First-principles data

- SnO₂, P atom occupying an O lattice site in a sheet, 7.14% P: r2SCAN meta-GGA height between the outermost atoms 2.772 Å, mean distance from the doped site to its 3 nearest neighbours 2.529 Å, change in area per atom 2.891 %
- SnZnS2, In substituting for Sn in a sheet, 25% In: DFT (PBE) height between the outermost atoms 5.050 Å, mean distance from the doped site to its 3 nearest neighbours 2.607 Å, change in area per atom 0.274 %
- BiSbTe₃, Pb atom occupying a Sb lattice site in a sheet, under +3% of biaxial strain in its plane, 25% Pb: DFT-LDA height between the outermost atoms 7.172 Å, mean distance from the doped site to its 6 nearest neighbours 3.167 Å, change in area per atom 0.000 %
- ordered In₀.₅Ga₀.₅Se₀.₅Te₀.₅, Cd atom occupying an In lattice site in a sheet, 25% Cd: DFT (PBE) height between the outermost atoms 5.451 Å, mean distance from the doped site to its 4 nearest neighbours 2.782 Å, change in area per atom -4.686 %
- AsP, neutral vacancy on the P sublattice (site 2 of 3) in a sheet, 36-atom cell: DFT (PBEsol) height between the outermost atoms 2.826 Å, mean outward shift of the defect site's first shell of neighbours -0.414 Å, largest shift of a host atom 1.612 Å
- PtSSe, neutral S-on-Pt antisite in a sheet, 36-atom cell: DFT (PBEsol) height between the outermost atoms 2.674 Å, mean outward shift of the defect site's first shell of neighbours 0.055 Å, largest shift of a host atom 0.201 Å
- HfTeS₂, Cl atom occupying a Te lattice site in a sheet, 25% Cl: DFT (PBEsol) height between the outermost atoms 6.606 Å, mean distance from the doped site to its 4 nearest neighbours 2.603 Å, change in area per atom -1.154 %
- BiSb₃Te₆, neutral vacancy on the Sb sublattice (site 3 of 3) in a sheet, 20-atom cell: DFT (PBEsol) height between the outermost atoms 7.693 Å, mean outward shift of the defect site's first shell of neighbours 0.080 Å, largest shift of a host atom 1.907 Å